## monoclinic Cu2MgCl6 (space group C2/m)
rVV10 results
lowest optical phonon at the zone centre (negative if imaginary): -125.8 cm⁻¹